{"compound": "Sc3InN4", "space_group": "R-3m", "system": "-4.5% uniaxial strain along [0001]", "method": "PBEsol", "atomic volume [Å³/atom]": 11}
{"compound": "TiNbAs2Cl2", "space_group": "P2/m, No. 10", "method": "LDA", "remark": "doubtful: it includes the strain energy of another functional's geometry", "formation energy from the elements [eV atom⁻¹]": -0.9}
{"compound": "Mg3Al2N4", "space_group": "C2/c, No. 15", "method": "vdW-DF", "calculated bandgap [eV]": 2.9}
{"compound": "ordered Na0.5Li0.5CuSe", "space_group": "P4mm, No. 99", "method": "MS2", "remark": "doubtful: it includes the strain energy of another functional's geometry", "formation energy from the elements [eV atom⁻¹]": -0.6}
{"compound": "CsAsF6 (cesium hexafluoroarsenate)", "space_group": "R-3, No. 148", "system": "keeping the CsSbF6 lattice", "method": "LDA", "static ε_r": 5}
{"compound": "Li2AgIn", "space_group": "Fm-3m", "method": "PBEsol", "bulk modulus B [GPa]": 45}
{"compound": "ordered AlTe0.5Se0.5", "space_group": "R3m, No. 160", "method": "PBE+D3(BJ)", "density ρ [g/cm3]": 3.943, "mean nearest-neighbour (NN) spacing [Å]": 2.549, "a-axis lattice constant [Å]": 3.902, "unit-cell edge length c [Å]": 24.96, "average nearest-neighbor distance at the 4-coordinate Al site [Å]": 2.565}
{"compound": "Nb2Mo2CN3", "space_group": "P2/m, No. 10", "system": "uniaxial strain ε = +2% along [010]", "method": "PBEsol", "DOS within ~0.2 eV of E_F [states/eV per atom]": 0.268, "energy relative to the unstrained structure [meV/atom]": 6.689, "uniaxial stress σ (positive in tension) [GPa]": 10.30}